Simulation summary

According to DFT (PBE), tetragonal Ga6PdCe (P4/mmm) has a cell volume per atom of 19.1 Å³/atom.
According to DFT (PBEsol), rhombohedral ordered MgS0.5Se0.5 (R-3m) has a harmonic average of the effective mass of holes over crystal directions of 0.399 mₑ.
According to PBE+D3(BJ), PbHfCSn (Pmm2) (on the lattice of PbVCSn) has a DOS within ~0.2 eV of EF of 0.507 states/eV per atom.
According to PET-OMat-S (machine-learned potential), orthorhombic CoTiGe2 (Pmn21) has a cell volume per atom of 14.5 Å³/atom.
According to r²SCAN+D3(BJ)-ATM, sulvanite (VCu3S4) has a static dielectric constant ε0 of 7.3.
At the PET-OMat-S (machine-learned potential) level, LaOF (R-3m) (on the lattice of YOF) (remark: without LO-TO splitting) shows a top zone-centre optical mode of 528 1/cm.
At the DFT (PBEsol) level, orthorhombic PtIrSi2 (Pmc21) (+3.6% shear strain between [010] and [100]) shows a DOS within ~0.2 eV of EF of 0.148 states/eV per atom, an energy difference ΔE with respect to the unstrained lattice of 6.608 meV atom⁻¹ and a tangential stress of 4.050 GPa.
According to PBE+D3, monoclinic indium germanate (at 6 GPa) has an effective mass of electrons of 0.24 mₑ.
At the DFT (PBEsol) level, monoclinic VMoTa2C4 (C2/m) (+2% biaxial strain in the (001) plane, other dimensions held) shows a DOS within ~0.2 eV of EF of 0.414 states/eV per atom, an energy difference ΔE with respect to the unstrained lattice of 18.64 meV atom⁻¹ and a mean biaxial stress (tension positive) of 14.73 GPa.
At the DFT (PBE) level, tetragonal strontium titanate (SrTiO3) (P4mm) shows a density of 4.946 g cm⁻³, a mean nearest-neighbour distance of 2.077 angstrom, a cell parameter a of 3.932 angstrom, a unit-cell parameter c of 3.984 angstrom and an average distance from the Sr site to its 4 nearest neighbors of 2.718 angstrom. Experiment gives SrTiO3 (phase not stated) a density of 5110 kg/m³ (single crystal, cubic m3m).
At the hybrid DFT (HSE06) level, monoclinic nickel phosphorus trisulfide (NiPS3) (C2/m) (+0.5% biaxial strain in the (001) plane) shows a theoretical band gap Eg of 2.84 eV. As measured, unstrained NiPS3 (monoclinic, C2/m) has an optical gap of 1.6 eV.
At the PW91 level, Pb8S3Se5 (C2/m) shows a formation energy per atom of -0.64 eV atom⁻¹.